{"compound": "KAcZnS3", "space_group": "P2_1/m", "method": "r²SCAN+rVV10", "ΔHf [eV per atom]": -1.70}
{"compound": "LaIrGa6", "space_group": "P4/mmm", "method": "r2SCAN", "ΔHf [eV per atom]": -0.58}
{"compound": "Hf4CuC2S", "space_group": "P-6m2", "method": "r2SCAN", "ΔHf [eV per atom]": -0.97}
{"compound": "Ag2Zn2Ga", "space_group": "C2/c", "method": "r2SCAN", "ΔHf [eV per atom]": 0.00}
{"compound": "CoNiCu", "space_group": "P4/nmm", "method": "r2SCAN", "ΔHf [eV per atom]": 0.02}
{"compound": "YFe2CP", "space_group": "Cmcm", "method": "r2SCAN", "ΔHf [eV per atom]": -0.63}
{"compound": "La2Sc2Ge2C", "space_group": "I4/mmm", "method": "r2SCAN", "ΔHf [eV per atom]": -0.98}
{"compound": "VCo6Al5", "space_group": "Cmmm", "method": "r2SCAN", "ΔHf [eV per atom]": -0.49}